| Formula | Symmetry | System | Functional | Remark | Result |
|---|---|---|---|---|---|
| rutile GeO<sub>2</sub> | - | Au in an interstitial position, at the chemical-potential limit giving the lowest formation energy, Δμ(Au) = 0 eV (elemental reference) | r2SCAN with HSE06 band edges | a lower state may be missing; not checked against measurements | formation energy in the +2 charge state with the Fermi level at the valence band maximum 4.27 eV; formation energy in the +1 charge state with the Fermi level at the valence band maximum 6.23 eV; defect formation energy at mid-gap 8.03 eV |
| Al7BN8 | Cm | Ag on B's site, an ordered alloy, in the growth that favours it most, with chemical potentials relative to the elements of 0 eV for Ag and -1.72 eV for B | r2SCAN with HSE06 band edges | the host itself is unstable; the chemical potentials are unsure; not converged with the cell's size; the defect may not keep this charge in a larger cell; not checked against measurements | formation energy in the +2 charge state with the Fermi level at the valence band maximum 2.90 eV |
| monoclinic As2Se3 | P21/c | interstitial Ru, in the growth that favours it most, with chemical potentials relative to the elements of -1.39 eV for Ru | r2SCAN+rVV10 with HSE06 band edges | a lower state may be missing; not checked against measurements | formation energy in the -3 charge state with the Fermi level at the valence band maximum 7.48 eV; formation energy in the -4 charge state with the Fermi level at the valence band maximum 9.44 eV |
| MgZnO<sub>2</sub> | Pmc2<sub>1</sub>, orthorhombic | In on the Zn site, ordered alloy, at the chemical-potential limit that minimizes the defect formation energy, μ_In = 0 eV and μ_Zn = -0.19 eV referenced to the elements | r2SCAN with HSE06 band edges | the host itself is unstable; the chemical potentials are unsure; not checked against measurements | formation energy in the +1 charge state with the Fermi level at the valence band maximum -2.49 eV; formation energy in the -1 charge state with the Fermi level at the valence band maximum 5.75 eV; defect formation energy at mid-gap -0.56 eV |
| ferroelectric LiNbO<sub>3</sub> | R3c, rhombohedral | Sr on the Li site, dopant-favourable growth limit, (Δμ_Sr, Δμ_Li) = (-3.66, -1.75) eV with respect to the elements | r2SCAN with HSE06 band edges | not checked against measurements | formation energy in the +1 charge state with the Fermi level at the valence band maximum -2.27 eV; defect formation energy at mid-gap 0.24 eV |
| Al<sub>8</sub>SbAs<sub>7</sub> | F-43m, cubic | Mo on the Al site, ordered alloy, 16e site, 3As+1Sb neighbours, mean bond 2.49 Å, Mo at -0.16 eV and Al at -0.54 eV relative to their elemental phases, under the growth that favours the defect most | r2SCAN with HSE06 band edges | not checked against measurements | formation energy in the +3 charge state with the Fermi level at the valence band maximum 2.34 eV; formation energy in the +1 charge state with the Fermi level at the valence band maximum 1.62 eV; formation energy in the 0 charge state with the Fermi level at the valence band maximum 2.75 eV; formation energy in the -1 charge state with the Fermi level at the valence band maximum 4.72 eV; formation energy in the -2 charge state with the Fermi level at the valence band maximum 6.52 eV; defect formation energy at mid-gap 2.45 eV |
| luzonite Ga<sub>3</sub>AlAs<sub>4</sub> | P-43m, cubic | Sn on the Ga site, ordered alloy, at the chemical-potential limit that minimizes the defect formation energy, μ_Sn = 0 eV and μ_Ga = -0.75 eV referenced to the elements | r2SCAN with HSE06 band edges + a hydrogenic model with r2SCAN's band mass | not checked against measurements | formation energy in the 0 charge state with the Fermi level at the valence band maximum 1.13 eV |
| Dy2O3 | Ia-3 | interstitial Ti, in the growth that favours it most, with chemical potentials relative to the elements of 0 eV for Ti | r2SCAN with HSE06 band edges | a lower state may be missing; an unsure finite-size correction; the guest's 4f shell is frozen; not checked against measurements | formation energy in the +4 charge state with the Fermi level at the valence band maximum -10.80 eV; formation energy in the +3 charge state with the Fermi level at the valence band maximum -8.21 eV; defect formation energy at mid-gap -0.04 eV |
| Bi<sub>3</sub>SbTe<sub>6</sub> | R-3m, rhombohedral | Pd in an interstitial position, atomically ordered alloy, growth limit most favourable to defect formation, palladium chemical potential of -0.87 eV measured from the element | r2SCAN+rVV10 with HSE06 band edges | a lower state may be missing; not checked against measurements | formation energy in the 0 charge state with the Fermi level at the valence band maximum 1.11 eV; defect formation energy at mid-gap 1.11 eV |
| rhombohedral LaAlO3 | R-3c | Pd on Al's site, in the growth that favours it most, with chemical potentials relative to the elements of -0.51 eV for Pd and -7.22 eV for Al | r2SCAN with HSE06 band edges | not checked against measurements | formation energy in the +1 charge state with the Fermi level at the valence band maximum -0.87 eV; formation energy in the 0 charge state with the Fermi level at the valence band maximum 1.99 eV; formation energy in the -1 charge state with the Fermi level at the valence band maximum 5.14 eV; formation energy in the -2 charge state with the Fermi level at the valence band maximum 9.87 eV; formation energy in the -3 charge state with the Fermi level at the valence band maximum 13.61 eV; defect formation energy at mid-gap 1.79 eV |
| 2H-MoTe<sub>2</sub> | P6<sub>3</sub>/mmc, hexagonal | Pb on the Mo site, dopant-favourable growth limit, (Δμ_Pb, Δμ_Mo) = (-0.97, -0.92) eV with respect to the elements | r2SCAN+rVV10 with HSE06 band edges | the defect may not keep this charge in a larger cell; not checked against measurements | formation energy in the -3 charge state with the Fermi level at the valence band maximum 7.11 eV; formation energy in the -4 charge state with the Fermi level at the valence band maximum 8.65 eV |
| MgZn7Se8 | F-43m | interstitial W, an ordered alloy, in the growth that favours it most, with chemical potentials relative to the elements of 0 eV for W | r2SCAN with HSE06 band edges | a lower state may be missing; not checked against measurements | formation energy in the +2 charge state with the Fermi level at the valence band maximum 2.63 eV; formation energy in the +1 charge state with the Fermi level at the valence band maximum 4.15 eV; formation energy in the 0 charge state with the Fermi level at the valence band maximum 6.40 eV; formation energy in the -1 charge state with the Fermi level at the valence band maximum 8.98 eV; defect formation energy at mid-gap 5.13 eV |
| cubic La<sub>2</sub>O<sub>3</sub> | - | Mg in an interstitial position, μ<sub>i</sub> = μ<sub>i</sub>(pure element) for every species | HSE06 hybrid DFT | a lower state may be missing; not checked against measurements | formation energy in the +2 charge state with the Fermi level at the valence band maximum -6.12 eV |
| Mg<sub>3</sub>CdTe<sub>4</sub> | P-43m, cubic | Br on the Te site, ordered alloy, at the chemical-potential limit that minimizes the defect formation energy, μ_Br = -2.05 eV and μ_Te = -1.03 eV referenced to the elements | r2SCAN+rVV10 with HSE06 band edges | not checked against measurements | formation energy in the +1 charge state with the Fermi level at the valence band maximum -0.69 eV; formation energy in the -1 charge state with the Fermi level at the valence band maximum 4.16 eV |
| Zn<sub>4</sub>SeS<sub>3</sub> | P-43m, cubic | Ag on the Zn site, ordered alloy, at the chemical-potential limit that minimizes the defect formation energy, μ_Ag = -0.18 eV and μ_Zn = -1.66 eV referenced to the elements | r2SCAN with HSE06 band edges | not checked against measurements | formation energy in the +2 charge state with the Fermi level at the valence band maximum 1.86 eV; formation energy in the -1 charge state with the Fermi level at the valence band maximum 1.95 eV |
| galena (PbS) | - | C on the S site, dopant-favourable growth limit, (Δμ_C, Δμ_S) = (0, -1.34) eV with respect to the elements | r2SCAN+rVV10 with HSE06 band edges | not checked against measurements | formation energy in the +2 charge state with the Fermi level at the valence band maximum 4.76 eV; formation energy in the +1 charge state with the Fermi level at the valence band maximum 4.85 eV; formation energy in the -2 charge state with the Fermi level at the valence band maximum 4.80 eV; defect formation energy at mid-gap 4.00 eV |